Ti₃MoSi₄ (Pmmm, orthorhombic); DFT (PBEsol) (remark: without LO-TO splitting); top zone-centre optical mode 407 cm-1
WTa₃O₈ (Pmmm, orthorhombic); PET-OMat-S (machine-learned potential) (remark: without LO-TO splitting); top zone-centre optical mode 760 cm-1